First-principles data

dissociation of adsorbed OH into adsorbed H and O on Si-terminated hexagonal MoSi2(10-11); RPBE//rev-vdW-DF2 (remark: not checked against measurements); reaction energy with each species adsorbed separately -0.32 eV